First-principles data

r2SCAN+SOC run on TaTiW6 (space group Cmmm, orthorhombic) finished: formation enthalpy = -0.06 eV/atom
HSE06 run on B3 MgSe finished: calculated energy gap = 3.66 eV; vs experiment: band gap 4.0 eV (zincblende)
r2SCAN+D3(BJ) run on Sn2GeSi (space group Pmm2, orthorhombic), +0.75% biaxial strain parallel to (001) finished: electronic DOS in a window of about ±0.2 eV centered on the Fermi energy = 0.034 states/eV per atom, strain energy per atom = 0.976 meV/atom, mean in-plane stress σ∥ (positive = tensile) = 0.743 GPa
BEEF-vdW run on FeIr7 (space group Fm-3m, cubic), external pressure of 10 GPa (remark: not the ground state; doubtful) finished: electronic DOS in a window of about ±0.2 eV centered on the Fermi energy = 0.983 states/eV per atom
PBEsol run on In2GaP2As (space group I-4m2, tetragonal) finished: calculated smallest valence-to-conduction band gap at the same k-point = 0.384 eV
PBEsol run on HfTiRu2 (space group Fm-3m, cubic), +1.2% biaxial strain parallel to (001) finished: lowest q = 0 optical phonon frequency ν_opt (minus sign if imaginary) = 173.4 cm^-1
AM05 run on Mg4SnS4Te (space group R3m, rhombohedral) finished: calculated smallest valence-to-conduction band gap at the same k-point = 1.516 eV
PBEsol run on BaCN2 (space group C2/m, monoclinic) finished: Debye temperature ΘD from the average sound velocity = 196.9 K
PBEsol run on Zn4CdS5 (space group I-4m2, tetragonal) finished: elastic constant C13 = 63.01 GPa, elastic constant C33 = 101.6 GPa, elastic constant C44 = 40.70 GPa, νH = 0.324, aggregate compressional wave velocity VP = 5.114 km/s, polycrystalline transverse sound velocity = 2.609 km/s
MS-B86bl run on NbAu (space group Pmma, orthorhombic) finished: electronic DOS in a window of about ±0.2 eV centered on the Fermi energy = 0.723 states/eV per atom
PBEsol run on MgAl2TiO6 (space group R3) finished: volume = 9.3 Å3/atom
PBEsol run on MnSn (space group P213, cubic), lattice fixed to that of MnGe finished: magnetic moment = 0.76 μB per atom
PBEsol run on HfAgNiCu (space group Pmmm, orthorhombic), lattice fixed to that of HfRhNiCu finished: electronic DOS in a window of about ±0.2 eV centered on the Fermi energy = 1.170 states/eV per atom, average Fermi velocity = 2.615 10⁵ m/s, largest atomic spin magnetic moment = 0.000 μ_B
PET-OMat-S (machine-learned potential) run on CoNiB2 (space group Amm2, orthorhombic) (remark: without LO-TO splitting) finished: highest optical phonon frequency at Γ = 724 cm^-1
PBEsol run on TiMo3 (space group Fm-3m) finished: volume = 15.2 Å3/atom
SG4 run on Al2GeS (space group I-42d, tetragonal), (110) biaxial strain, ε∥ = -1.5%, ε⊥ = 0 finished: strain energy per atom = 5.323 meV/atom, mean in-plane stress σ∥ (positive = tensile) = -2.615 GPa